Simulation summary

* sandwich of non-crystalline ZrO₂ between TiN(001) slabs (oxygen content raised by 5.2 atoms per nm²), N atom (bonded to 5 Ti at 2.07 to 2.25 Å; in the electrode's outer plane) in a stack: LAK ΔSCF on r2SCAN geometries (remark: atoms' shifts narrowly missed their lab check; one small model of the interface) BE(N 1s) from the Fermi level after calibration against a single measured line 396.31 eV, N 1s core-level shift relative to the mean binding energy inside the electrode -0.91 eV